Calculated properties

## BaSrHfSe4 in Pm
HSE06 results
remark: doubtful: the cell and its end members may not have kept one structure
ΔH_mix relative to Ba2HfSe4 (P21/m) and Sr2HfSe4 (P21/m): 10.39 meV per atom